* triclinic LiAl(PO4)(OH) [P-1, triclinic]: PBE+D3 (remark: of the electrons alone, at long wavelengths) RI 1.67, birefringence δ 0.0327 [expt.: refractive index = 1.636 (montebrasite, at 589 nm, greatest principal value)]
* orthorhombic KAg11V4O16 [Pbca, orthorhombic]: RPBE (remark: it relaxed far from the starting structure) ΔH_f -1.15 eV per atom